Computed values

Q: What does r2SCAN shifted to the HSE06 gap give for tetragonal strontium nitride fluoride (Sr2NF) in I4_1/amd?
A: The refractive index at 589 nm (E ⊥ c) is 2.26 and the refractive index along the c axis at 589 nm is 2.44.

Task: estimate the r2SCAN+U shifted to the HSE06 gap result for monoclinic F5SnW in C2/c.
Answer: n (E ∥ b, λ = 589 nm) 1.79, refractive index n for 589 nm light polarised nearly normal to the b–c plane 1.85 and refractive index at 589 nm at 3° to the c axis 1.87

Q: What does r2SCAN shifted to the HSE06 gap give for orthorhombic Ac2O4Pt in Cmce?
A: The real part of the refractive index for E ∥ a at 589 nm is 2.20, the n (E ∥ b, λ = 589 nm) is 3.70 and the refractive index along the c axis at 589 nm is 3.70.

Task: estimate the r2SCAN+U shifted to the HSE06 gap result for orthorhombic AgBiCo2F8 in Cmmm.
Answer: real part of the refractive index for E ∥ a at 589 nm 1.66, n (E ∥ b, λ = 589 nm) 1.69 and refractive index along the c axis at 589 nm 1.72

Q: What does r2SCAN shifted to the HSE06 gap give for monoclinic BiF7Rb2 in C2/c?
A: The refractive index at 589 nm at 19° to the c axis is 1.54, the n (E ∥ b, λ = 589 nm) is 1.57 and the 589 nm refractive index along an indicatrix axis inclined at 17° to a is 1.58.

Q: What does r2SCAN shifted to the HSE06 gap give for trigonal AcFeIO6 in P312?
A: The refractive index at 589 nm (E ⊥ c) is 0.56 and the refractive index along the c axis at 589 nm is 1.94.

Task: estimate the r2SCAN+rVV10 shifted to the HSE06 gap result for triclinic C16H11N3O2 in P-1.
Answer: 589 nm refractive index along an indicatrix axis inclined at 18° to a 1.61, refractive index at 589 nm for light polarized at 23° to b 2.03 and refractive index at 589 nm at 12° to the c axis 2.48

Q: What does r2SCAN shifted to the HSE06 gap + SOC give for tetragonal Ag2Br3Cs3I2 in I4/mmm?
A: The refractive index at 589 nm (E ⊥ c) is 1.90 and the refractive index along the c axis at 589 nm is 1.83.